Compound	Symmetry	measured	Method	Result
Sc4TiO8	#38	-	r2SCAN	ε_inf 4.19; lowest optical phonon frequency ω_opt(Γ) 60 cm⁻¹; maximum zone-center phonon frequency with LO-TO splitting 822 cm⁻¹; mean infrared-active phonon frequency 121 cm⁻¹
ordered Sc0.25Al0.75N	#31	-	r2SCAN	ε_inf 4.81; lowest optical phonon frequency ω_opt(Γ) 186 cm⁻¹; maximum zone-center phonon frequency with LO-TO splitting 878 cm⁻¹; mean infrared-active phonon frequency 506 cm⁻¹
monoclinic barium carbonate	#11	-	HSE06	ε_inf 2.56; lowest optical phonon frequency ω_opt(Γ) 64 cm⁻¹; maximum zone-center phonon frequency with LO-TO splitting 1570 cm⁻¹
tetragonal silver gallium disulfide	-	electronic permittivity 5.7 (chalcopyrite)	r2SCANh	ε_inf 5.80; lowest optical phonon frequency ω_opt(Γ) 37 cm⁻¹; maximum zone-center phonon frequency with LO-TO splitting 397 cm⁻¹
Tl4BaSe7	#31	-	r2SCAN	ε_inf 10.62
Ba2HfTa2O6(BO3)2	#148	-	r2SCANh	ε_inf 3.39; lowest optical phonon frequency ω_opt(Γ) 47 cm⁻¹; maximum zone-center phonon frequency with LO-TO splitting 1342 cm⁻¹
FeSO4	Pnma	-	HSE06, on the structure from r2SCAN+U	ε_inf 2.80
rhombohedral perovskite potassium metaniobate	-	KNbO3 (Amm2): electronic permittivity 4.69	r2SCAN	ε_inf 4.88; lowest optical phonon frequency ω_opt(Γ) 185 cm⁻¹; maximum zone-center phonon frequency with LO-TO splitting 818 cm⁻¹
KAgTa2N4	#164	-	HSE06	ε_inf 7.98; lowest optical phonon frequency ω_opt(Γ) 17 cm⁻¹; maximum zone-center phonon frequency with LO-TO splitting 741 cm⁻¹
RbGdTi2O6	#36	-	HSE06	ε_inf 4.36; lowest optical phonon frequency ω_opt(Γ) 75 cm⁻¹; maximum zone-center phonon frequency with LO-TO splitting 890 cm⁻¹; mean infrared-active phonon frequency 218 cm⁻¹
La2ScAlO6	#14	-	r2SCAN	ε_inf 4.55; lowest optical phonon frequency ω_opt(Γ) 72 cm⁻¹; maximum zone-center phonon frequency with LO-TO splitting 720 cm⁻¹; mean infrared-active phonon frequency 187 cm⁻¹